formula  space group  system  method  remark  result
Ag₂Sn  I4/mmm, no. 139  (100) facet, 5.5 Å film  HSE06  -  density of states within about 0.2 eV of the Fermi level 0.235 states/eV per atom
Cr₂Rh₂C  R-3m, no. 166  (10-11) facet, 9.3 Å film  r²SCAN  doubtful  density of states within about 0.2 eV of the Fermi level 0.846 states/eV per atom; spin polarisation near the Fermi level 8.60 %; largest spin moment on one atom 2.334 μB
Ti₄FeZn  P4/mmm, no. 123  -  MS0  -  density of states within about 0.2 eV of the Fermi level 0.604 states/eV per atom
FeAuSb₄  P2₁/c, no. 14  (001) facet, 12.9 Å film  PBEsol  -  density of states within about 0.2 eV of the Fermi level 0.482 states/eV per atom
MgHfBi  -  (100) film, about 11 Å thick ({110} on the underlying tetragonal axes), with Al for the outermost Mg  HSE06  -  density of states within about 0.2 eV of the Fermi level 0.368 states/eV per atom
Ru2IrSi3  P4/mmm  (101) surface, 8.4 Å film  HSE06  -  density of states within about 0.2 eV of the Fermi level 0.303 states/eV per atom
Ta₂NbW₅  I4/mmm, no. 139  (100) facet, 11.3 Å film  rev-vdW-DF2  doubtful  density of states within about 0.2 eV of the Fermi level 0.658 states/eV per atom
Ag₂CrO₂  -  slab cut parallel to the (10-10) plane, about 10 Å thick, with Au for the outermost Ag  PBEsol  -  density of states within about 0.2 eV of the Fermi level 0.302 states/eV per atom; spin polarisation near the Fermi level 75.20 %; largest spin moment on one atom 2.354 μB
HgCd₂  I4/mmm, no. 139  (001) facet, 8.7 Å film  TASK  doubtful  density of states within about 0.2 eV of the Fermi level 0.273 states/eV per atom
Fe₃Ni  Immm, no. 71  -  mBEEF  -  density of states within about 0.2 eV of the Fermi level 0.771 states/eV per atom; mean Fermi velocity 3.358 10⁵ m/s; spin polarisation near the Fermi level -64.65 %; largest spin moment on one atom 2.807 μB
ZrTaSi  P4/nmm, no. 129  (100) facet, 7.6 Å film  r2SCAN+SOC  -  density of states within about 0.2 eV of the Fermi level 0.898 states/eV per atom
CoNi₃  P4/mmm, no. 123  (110) facet, 3.5 Å film  PBEsol  -  density of states within about 0.2 eV of the Fermi level 1.565 states/eV per atom; spin polarisation near the Fermi level -78.33 %; largest spin moment on one atom 1.863 μB
HfZr₄Ag  P4/mmm, no. 123  (110) facet, 8.8 Å film  PBEsol  -  density of states within about 0.2 eV of the Fermi level 1.411 states/eV per atom
Au2CuSn3  P6322  (11-20) surface, 3.7 Å film  r²SCAN  -  density of states within about 0.2 eV of the Fermi level 0.435 states/eV per atom
Au₃Cu  I4/mmm, no. 139  (100) facet, 5.9 Å film  r²SCAN  doubtful  density of states within about 0.2 eV of the Fermi level 0.328 states/eV per atom
TiTaMnIr  -  slab cut parallel to the (110) plane, about 9 Å thick  r²SCAN  doubtful  density of states within about 0.2 eV of the Fermi level 0.622 states/eV per atom; spin polarisation near the Fermi level -30.11 %; largest spin moment on one atom 2.406 μB
HfZrNb₂Si₂  I4mm, no. 107  (100) facet, 7.6 Å film  LDA  -  density of states within about 0.2 eV of the Fermi level 1.180 states/eV per atom
Co₃Zn₂Ge₂  -  slab cut parallel to the (0001) plane, about 13 Å thick (on the ordered crystal's own axes), with Ag for the outermost Zn  r²SCAN  -  density of states within about 0.2 eV of the Fermi level 0.707 states/eV per atom
LaRuIn4  Pmma  (001) surface, 14.8 Å film  HSE06  -  density of states within about 0.2 eV of the Fermi level 0.374 states/eV per atom
Zr₈Au  I4/mmm, no. 139  (101) facet, 11.6 Å film  PBEsol  -  density of states within about 0.2 eV of the Fermi level 1.385 states/eV per atom
Au₃In₅Sb  Imm2, no. 44  (010) facet, 7.0 Å film  WC  -  density of states within about 0.2 eV of the Fermi level 0.436 states/eV per atom
Cr₅Rh  P4/mmm, no. 123  -  r²SCAN  doubtful  density of states within about 0.2 eV of the Fermi level 0.694 states/eV per atom; spin polarisation near the Fermi level 82.26 %; largest spin moment on one atom 2.726 μB
YNbSi  P4/nmm, no. 129  (100) facet, 9.9 Å film  HSE06  -  density of states within about 0.2 eV of the Fermi level 0.719 states/eV per atom
Au₂Ag₈In  C2/m, no. 12  (001) facet, 6.2 Å film  PBEsol  -  density of states within about 0.2 eV of the Fermi level 0.349 states/eV per atom